Computed values

Compound	Space group	Case	Theory	Remark	Result
Mo2W2S7Te	P3m1	Mo_W (q = 0) center (next to 6 S), 36-atom supercell, referenced to the pure elements	r²SCAN+D3(BJ)	-	formation energy -0.23 eV
PdPt	P4/nmm	-	r²SCAN	-	density of states within about 0.2 eV of the Fermi level 1.770 states/eV per atom
ZrTa4C5	R-3m	Hf substituting for Zr, 1 in 4	GGA-PBEsol	doubtful	density of states within about 0.4 eV of the Fermi level 0.269 states/eV per atom
rock salt cadmium monosulfide	-	(001) surface, t_film = 10.8 Å	PET-OMat-S (machine-learned potential)	-	surface energy 0.27 J/m²
GeSiCSn	P3m1	(11-20) surface, t_film = 5.6 Å	PBE+D3(BJ)	-	work function 4.79 eV
Ba2AgLiF6	Fm-3m	-	HSE06@PBE	-	calculated band gap 4.61 eV
Ta2TiN3	I4/mmm	(001) surface, t_film = 19.5 Å	r²SCAN	doubtful: it includes the strain energy of another functional's geometry	surface energy 1.03 J/m²
W3TaTi2	P3m1	(11-20) surface, t_film = 4.5 Å	GGA-PBEsol	-	density of states within about 0.2 eV of the Fermi level 1.462 states/eV per atom
Sn2S3Se	P3m1	Cl substituting for S (site 3 of 3), 1 in 12	r²SCAN+rVV10	-	calculated widest gap near the Fermi level 0.708 eV; calculated gap between filled and empty levels 0.000 eV
Ge3Si3N8	P-6	V_N (q = 0) center (next to 2 Ge and 1 Si), 28-atom supercell, referenced to the pure elements	GGA-PBE	doubtful: it includes the strain energy of another functional's geometry	formation energy 3.15 eV
palladium diarsenide	I4/mmm	two-dimensional structure, 2 monolayers	LDA (VWN)	-	calculated band gap 0.00 eV
Ir2RuWO8	Cmmm	W_Ir (q = 0) center, 24 atoms/cell	optB88-vdW	-	density of states within about 0.4 eV of the Fermi level 0.330 states/eV per atom